DFT results

| crystal | case | method | remark | optical relative permittivity parallel to a | electronic dielectric constant ε_∞ along b | clamped-ion dielectric constant in the c direction |
|---|---|---|---|---|---|---|
| (110)-stacked superlattice of perovskite-structured SrTiO3 and SrHfO3 | 1 and 1 cation planes in turn, stress-free, space group P21, pseudocubic axes a ≤ b | PBEsol | the same calculation in PBEsol on the r2SCAN+rVV10 structure missed its lab check | 5.06 | 5.08 | 4.76 |
| SrTiO3 (perovskite, 4 f.u. cell, 1 Ba in place of Sr) | (001) film clamped to the lattice of SrRuO3, space group Pm, pseudocubic axes a ≤ b | LDA | the same calculation in PBEsol on the r2SCAN+rVV10 structure missed its lab check; for one orientation of the dopants; its symmetry isn't settled | 6.39 | 6.39 | 6.19 |
| rutile TiO2 supercell of 16 formula units with 1 Ti replaced by Mg and another 1 Mg added interstitially | lowest arrangement found, stress-free, space group Cm, the ideal rutile cell's axes a ≤ b | PBEsol on r²SCAN+rVV10 geometries | this method missed its lab check; the rutile cell can't hold a distortion that may lower it | 6.20 | 6.19 | 7.55 |
| Dy-substituted anatase TiO2 with 2 Dy on the Ti sublattice and 1 vacancy on the O sublattice per 12 f.u. | lowest arrangement found, stress-free, space group P1, the ideal anatase cell's axes a ≤ b | PBEsol on r²SCAN+rVV10 geometries | this method missed its lab check; the anatase cell is partly reconstructed | 6.00 | 5.74 | 6.01 |
| TiO2 in the rutile structure with Ga on 2 of the Ti sites and 1 O site left vacant in 8 formula units | lowest arrangement found, (101) film clamped to the lattice of IrO2, space group P1, the ideal rutile cell's axes | PBEsol | the same calculation in PBEsol on the r2SCAN+rVV10 structure missed its lab check; for one orientation of the dopants | 6.22 | 5.95 | 6.97 |
| rutile TiO2 | (101) film at +0.5% biaxial strain, space group P1, the ideal rutile cell's axes | PBEsol on r²SCAN+rVV10 geometries | this method missed its lab check; its symmetry isn't settled | 7.35 | 7.36 | 8.88 |
| perovskite GdScO3 | (001) film at -3% biaxial strain, space group P21/m, pseudocubic axes a ≤ b | PBEsol on r²SCAN+rVV10 geometries | this method missed its lab check | 4.96 | 4.69 | 4.96 |
| TiO2 in the rutile structure with Ti partially replaced by La and Ta (1 and 1, respectively, in 16 formula units) | lowest arrangement found, stress-free, space group P1, the ideal rutile cell's axes a ≤ b | PBEsol on r²SCAN+rVV10 geometries | this method missed its lab check; the rutile cell is partly reconstructed; the rutile cell can't hold a distortion that may lower it | 6.67 | 6.75 | 7.88 |
| (110)-stacked superlattice of perovskite-structured SrTiO3 and LaScO3 | 1 and 1 cation planes in turn, stress-free, space group P21, pseudocubic axes a ≤ b | PBEsol | the same calculation in PBEsol on the r2SCAN+rVV10 structure missed its lab check | 5.32 | 5.46 | 5.28 |
| SrTiO3 (perovskite, 4 f.u. cell, 3 Ba in place of Sr) | lowest arrangement found, (110) film at 0% biaxial strain, space group Pm, pseudocubic axes a ≤ b | LDA | the same calculation in PBEsol on the r2SCAN+rVV10 structure missed its lab check; for one orientation of the dopants | 6.28 | 6.28 | 6.30 |
| TiO2 in the rutile structure with Ti partially replaced by Ga and Mo (2 and 1, respectively, in 8 formula units) | lowest arrangement found, stress-free, space group Imm2, the ideal rutile cell's axes a ≤ b | LDA | the same calculation in PBEsol on the r2SCAN+rVV10 structure missed its lab check | 6.52 | 6.52 | 7.39 |
| CaTiO3 (perovskite, 8 f.u. cell, 4 Zr in place of Ti) | one quasi-random cell, stress-free, space group P1, pseudocubic axes a ≤ b ≤ c | LDA | the same calculation in PBEsol on the r2SCAN+rVV10 structure missed its lab check | 5.20 | 5.26 | 5.25 |
| B1 MgO with 4 substitutional Be on the Mg sublattice per 16-formula-unit supercell | one quasi-random cell, (111) film at -1% biaxial strain, space group P1, pseudocubic axes a ≤ b ≤ c | LDA | the same calculation in PBEsol on the r2SCAN+rVV10 structure missed its lab check; for one orientation of the dopants | 3.15 | 3.14 | 3.14 |
| rutile TiO2 with 1 Hf for Ti in 8 formula units | (001) film at 0% biaxial strain, space group C2/m, the ideal rutile cell's axes a ≤ b | LDA | the same calculation in PBEsol on the r2SCAN+rVV10 structure missed its lab check | 6.90 | 6.90 | 8.19 |
| Sc/Nb-substituted SrTiO3 in the perovskite structure (1 Ti-site Sc and 1 Ti-site Nb per 4 f.u.) | lowest arrangement found, stress-free, space group P1, pseudocubic axes a ≤ b ≤ c | LDA | the same calculation in PBEsol on the r2SCAN+rVV10 structure missed its lab check | 5.59 | 5.60 | 5.63 |
| rutile TiO2 | (100) film clamped to the lattice of SnO2, space group Pnn2, the ideal rutile cell's axes | PBEsol on r²SCAN+rVV10 geometries | this method missed its lab check | 6.72 | 7.47 | 6.96 |
| coherent, periodic multilayer of rock-salt-type MgO and BeO with layers parallel to (111) | 2 and 1 cation planes in turn, stress-free, space group Pc, pseudocubic axes a ≤ b ≤ c | PBEsol on r²SCAN+rVV10 geometries | this method missed its lab check; the rock-salt cell is probably only metastable; the rock-salt cell is far from its ideal form; functionals give different space groups | 3.12 | 3.12 | 3.14 |
| RP-phase Sr4Ti3O10 with 1 Hf_Ti per 2 f.u. | stress-free, space group C2/m, the ideal Ruddlesden-Popper cell's axes a ≤ b | LDA | the same calculation in PBEsol on the r2SCAN+rVV10 structure missed its lab check | 5.46 | 5.46 | 5.31 |
| perovskite KTaO3 | stress-free, space group Pm-3m, pseudocubic axes a ≤ b ≤ c | LDA | the same calculation in PBEsol on the r2SCAN+rVV10 structure missed its lab check | 5.48 | 5.48 | 5.48 |
| TiO2 in the rutile structure with Ca on 1 of the Ti sites and 1 O site left vacant in 8 formula units | lowest arrangement found, stress-free, space group Cm, the ideal rutile cell's axes a ≤ b | PBEsol on r²SCAN+rVV10 geometries | this method missed its lab check | 5.57 | 5.57 | 6.18 |
| perovskite-phase LaAlO3 | (001) film at +2% biaxial strain, space group Imma, pseudocubic axes a ≤ b | PBEsol on r²SCAN+rVV10 geometries | this method missed its lab check | 4.84 | 4.84 | 4.72 |
| SrTiO3 (perovskite, 8 f.u. cell, 4 Ca in place of Sr) | one quasi-random cell, (001) film clamped to the lattice of SrVO3, space group Pm, pseudocubic axes a ≤ b | PBEsol on r²SCAN+rVV10 geometries | this method missed its lab check; for one orientation of the dopants | 6.18 | 6.23 | 5.75 |
| anatase TiO2 supercell of 8 formula units with 4 In and 4 Ta substituting for Ti | lowest arrangement found, stress-free, space group P2/c, the ideal anatase cell's axes a ≤ b | PBEsol on r²SCAN+rVV10 geometries | this method missed its lab check | 4.39 | 4.39 | 4.39 |
| perovskite-phase BaZrO3 | (111) film at +2% biaxial strain, space group R-3c, pseudocubic axes a ≤ b ≤ c | LDA | the same calculation in PBEsol on the r2SCAN+rVV10 structure missed its lab check | 4.94 | 4.94 | 4.94 |
| perovskite-phase CaZrO3 | (001) film at -3% biaxial strain, space group P21/m, pseudocubic axes a ≤ b | LDA | the same calculation in PBEsol on the r2SCAN+rVV10 structure missed its lab check | 4.75 | 4.63 | 4.77 |
| anatase TiO2 supercell of 12 formula units with 2 Mg and 4 Ta substituting for Ti | lowest arrangement found, stress-free, space group P-1, the ideal anatase cell's axes a ≤ b | PBEsol | the same calculation in PBEsol on the r2SCAN+rVV10 structure missed its lab check | 5.62 | 5.59 | 5.17 |
| rutile TiO2 supercell (8 formula units) with 1 Ge substituting for Ti | (001) film at 0% biaxial strain, space group C2/m, the ideal rutile cell's axes a ≤ b | PBEsol on r²SCAN+rVV10 geometries | this method missed its lab check | 6.88 | 6.88 | 8.20 |
| anatase TiO2 with 4 Y for Ti and 2 O vacancies in 8 formula units | lowest arrangement found, stress-free, space group C2/c, the ideal anatase cell's axes a ≤ b | PBEsol | the same calculation in PBEsol on the r2SCAN+rVV10 structure missed its lab check; the anatase cell is probably only metastable; the anatase cell is partly reconstructed | 4.19 | 4.22 | 4.29 |
| perovskite CdHfO3 | stress-free, space group R3c, pseudocubic axes a ≤ b ≤ c | LDA | the same calculation in PBEsol on the r2SCAN+rVV10 structure missed its lab check | 5.00 | 5.00 | 5.00 |
| anatase TiO2 supercell of 8 formula units with 1 Al and 1 Sb substituting for Ti | lowest arrangement found, stress-free, space group P-42m, the ideal anatase cell's axes a ≤ b | PBEsol on r²SCAN+rVV10 geometries | this method missed its lab check | 5.98 | 5.98 | 5.58 |
| Ba4Hf3O10 member of the Ruddlesden-Popper homologous series | stress-free, space group I4/mmm, the ideal Ruddlesden-Popper cell's axes a ≤ b | PBEsol on r²SCAN+rVV10 geometries | this method missed its lab check | 4.58 | 4.58 | 4.61 |
| rutile TiO2 | (111) film strained 25% of the way to the lattice of WO2, space group C2/c, the ideal rutile cell's axes a ≤ b | PBEsol on r²SCAN+rVV10 geometries | this method missed its lab check | 7.10 | 7.10 | 8.71 |